Simulation summary

| Formula | Space group | Case | Functional | Remark | Result |
|---|---|---|---|---|---|
| Ca5 Zn3 | Fmmm, orthorhombic | Cu_Zn (8-fold site), 1 in 12 | GGA-PBEsol | - | energy of substitution 0.45 eV |
| Mo3 Ta2 | R3̄m, rhombohedral | - | PET-OMat-S (machine-learned potential) | - | bulk modulus B_0 230 GPa |
| Mo1 Ta7 | P4/mmm, tetragonal | Hf_Mo, 1 in 4 | r²SCAN | - | lattice parameter along the a axis 4.658 Å; c-axis length 6.597 Å; average distance from the impurity site to the 8 nearest atoms 2.917 Å; volume change per atom 1.115 % |
| MgNi4P2 | R-3m | (11-20) surface, 7.5 Å film | r²SCAN | - | electron work function 4.40 eV |
| WFeIr6 | P4/mmm | neutral Ir vacancy (site 1 of 2), 32-atom cell | r²SCAN | - | DOS within ~0.4 eV of E_F 0.665 states/eV per atom; net spin magnetic moment per cell 0.000 μB; max. atomic spin moment m_s 3.433 μB |
| Cu4 Pd5 | I4/mmm, tetragonal | - | vdW-DF3-opt2 | doubtful: it includes the strain energy of another functional's geometry | enthalpy of formation -0.08 eV/atom |
| Hf2Ni | I4/mcm | Cu substituting for Ni, 25% Cu | OFR2 | doubtful: the average over energy may be far from the value at the Fermi level itself, and can even change the other way | DOS within ~0.4 eV of E_F 1.124 states/eV per atom |
| Cd4 S1 Se3 Te2 Zn2 | Cm, monoclinic | - | GGA-PBEsol | - | enthalpy of formation -0.46 eV/atom |
| Sr3V2AsO7 | Cm | close pair | r²SCAN | - | minimum As–As separation 2.517 Å |
| Ag3 Au1 Y2 | P4mm, tetragonal | (1 1 0) slab, 7.8 Å film | SOGGA | doubtful: it includes the strain energy of another functional's geometry | surface formation energy 1.13 J m⁻² |
| MgZn7SSe7 | Cm | neutral Mg-on-Zn antisite (site 5 of 5), 32-atom cell, from the pure elements | r²SCAN | doubtful: it includes the strain energy of another functional's geometry | ΔE_f -1.18 eV |
| O12 Sr1 W4 | Im3̄m, cubic | neutral Cᵢ, 34-atom cell, from the pure elements | r2SCAN+SOC | doubtful: it includes the strain energy of another functional's geometry | ΔE_f 9.26 eV |